DFT results

compound; symmetry; functional; energy of formation [eV/atom]
Cd1 Hg1 Se1 Te1; I2_12_12_1; r²SCAN+rVV10; -0.40
Zn3WO6; P-421m; r²SCAN+rVV10; -1.91
As3 Ga4 P1; P-43m; r²SCAN+rVV10; -0.45
Cr1 Ga1 Mo2 O8; Immm; r²SCAN; -2.17
Hg1 N2 Zr3; P6_3/mmc; r²SCAN; -1.38
kesterite Cu2ZnSiS4; I-4; HSE; -0.70
Cs1 Ni25 Sn5 Te10; P4/m; r²SCAN+rVV10; -0.23
Fe5 Li3 O8; P2_1/m; r²SCAN+U; -1.80